{"compound": "tetragonal ZnAl2GeN4", "space_group": "I-42m, #121", "method": "BSE on r2SCAN", "nitrogen K-edge XANES linear dichroic signal [Mb]": 0.73, "energy of the first N K-edge peak below the conduction band minimum (BSE) [eV]": -1.0}
{"compound": "La3SbN2", "space_group": "Pmmn", "method": "BSE on r2SCAN", "nitrogen K-edge XANES linear dichroic signal [Mb]": 1.18, "energy of the first N K-edge peak below the conduction band minimum (BSE) [eV]": -4.0}
{"compound": "trigonal Y2ScN3", "space_group": "P-3m1, #164", "method": "BSE on r2SCAN", "nitrogen K-edge XANES linear dichroic signal [Mb]": 0.59, "energy of the first N K-edge peak below the conduction band minimum (BSE) [eV]": -2.0}
{"compound": "orthorhombic BaSi6N8", "space_group": "Imm2, #44", "method": "BSE on r2SCAN", "nitrogen K-edge XANES linear dichroic signal [Mb]": 0.89, "energy of the first N K-edge peak below the conduction band minimum (BSE) [eV]": -2.4}
{"compound": "wurtsalt ZnZrN2", "space_group": "P3m1, #156", "method": "BSE on r2SCAN", "nitrogen K-edge XANES linear dichroic signal [Mb]": 2.00, "energy of the first N K-edge peak below the conduction band minimum (BSE) [eV]": 0.5}
{"compound": "orthorhombic CdSiN2", "space_group": "Pna21, #33", "method": "BSE on r2SCAN", "nitrogen K-edge XANES linear dichroic signal [Mb]": 1.50, "energy of the first N K-edge peak below the conduction band minimum (BSE) [eV]": -1.4}
{"compound": "beta-Si3N4", "method": "BSE on r2SCAN", "nitrogen K-edge XANES linear dichroic signal [Mb]": 2.14, "energy of the first N K-edge peak below the conduction band minimum (BSE) [eV]": -0.2}
{"compound": "baddeleyite-type NbON", "space_group": "P21/c, #14", "method": "BSE on r2SCAN", "nitrogen K-edge XANES linear dichroic signal [Mb]": 1.44, "energy of the first N K-edge peak below the conduction band minimum (BSE) [eV]": -0.8}
{"compound": "orthorhombic MgGa2SnN4", "space_group": "Pmn21, #31", "method": "BSE on r2SCAN", "nitrogen K-edge XANES linear dichroic signal [Mb]": 1.35, "energy of the first N K-edge peak below the conduction band minimum (BSE) [eV]": -1.3}